Computed values

GLLB-SC predicts that CaZnO2 (P-4m2) has a calculated bandgap energy of 3.02 eV.
LDA gives SnGe₅Se₂Te₄ (Cm) (uniaxially strained by +2% along [001], zero transverse strain) (remark: doubtful: the gap is so narrow that the bands may be inverted) a m_h* (harmonic average over directions) of 0.139 mₑ.